Simulation summary

monoclinic HfO2 (space group P21/c), Mg on Hf's site next to Ta on Hf's site, charge -2, spin 1/2, about C1 symmetry, nucleus: Ta with 7 O at 1.98 to 2.25 Å, part of the defect and with the most spin by r2SCAN on HSE06 geometries => atomic spin population (Voronoi partitioning) 0.629 electrons
4H-SiC (space group P63mc), Be on C's site, 4H polytype, charge +3, spin 1/2, on the quasi-cubic site of C, about C1 symmetry, nucleus: Si with 3 C at 1.85 to 1.88 Å, with the most spin by DD-PBE0 on HSE06 geometries => atomic spin population (Voronoi partitioning) 0.227 electrons
hexagonal La2O3 (space group P-3m1), Hf on La's site next to a vacancy of O, charge -3, spin 1, on the O site with 4 La at a mean 2.39 Å, about Cs symmetry, nucleus: Hf with 3 O at 2.04 Å, part of the defect, 3.44 Å from the atom with the most spin by DD-PBE0 on HSE06 geometries (remark: the ground state is unsure) => atomic spin population (Voronoi partitioning) 0.106 electrons
HfZrO4 (space group Pc), W on Hf's site, polar orthorhombic phase, Hf and Zr in alternate (001) planes, charge +1, spin 1/2, about C1 symmetry, nucleus: Zr with 7 O at 2.02 to 2.27 Å, 3.42 Å from the atom with the most spin by r2SCAN on HSE06 geometries => atomic spin population (Voronoi partitioning) 0.010 electrons
elemental silicon-I, Ga–Au complex (Ga_Si–Au_Si), charge 0, spin 1, about C3v symmetry, nucleus: Ga with 3 Si at 2.39 Å and 1 Au at 2.66 Å, part of the defect, 2.66 Å from the atom with the most spin by PBEsol on HSE06 geometries (remark: the ground state is unsure) => atomic spin population (Voronoi partitioning) 0.032 electrons
beta-Si3N4 (space group P63/m), Re on Si's site, charge 0, spin 1/2, about Cs symmetry, nucleus: Si with 4 N at 1.71 to 1.75 Å, 2.98 Å from the atom with the most spin, mean of 2 alike by DD-PBE0 on HSE06 geometries => atomic spin population (Voronoi partitioning) 0.003 electrons
wurtzite aluminium nitride (space group P6₃mc), Zr–B complex (Zr_Al–B_Al), charge 0, spin 1/2, about C1 symmetry, nucleus: Al with 4 N at 1.89 to 1.91 Å, 5.31 Å from the atom with the most spin by HSE06 => atomic spin population (Voronoi partitioning) 0.004 electrons, s-orbital spin population in the atom's PAW sphere 0.001 electrons, Np↑ − Np↓ in the atom's PAW sphere 0.002 electrons
monoclinic zirconium(IV) oxide, substitutional Mo impurity at the Zr site (Mo_Zr), charge +1, spin 1/2, about C1 symmetry, nucleus: Mo with 7 O at 1.88 to 2.31 Å, part of the defect and with the most spin by PBEsol on HSE06 geometries => atomic spin population (Voronoi partitioning) 0.750 electrons
wurtzite gallium mononitride, substitutional Pt impurity at the Ga site (Pt_Ga), charge +1, spin 1, about Cs symmetry, nucleus: Pt with 4 N at 1.99 to 2.11 Å, part of the defect and with the most spin by PBEsol on HSE06 geometries (remark: the ground state is unsure) => atomic spin population (Voronoi partitioning) 0.832 electrons
C (space group Fd-3m), Be on C's site next to a vacancy of C, charge +1, spin 1/2, about Cs symmetry, nucleus: C with 3 C at 1.50 to 1.51 Å and 1 Be at 2.03 Å, with the most spin by r2SCAN on HSE06 geometries (remark: may not be the lowest state of this charge) => atomic spin population (Voronoi partitioning) 0.263 electrons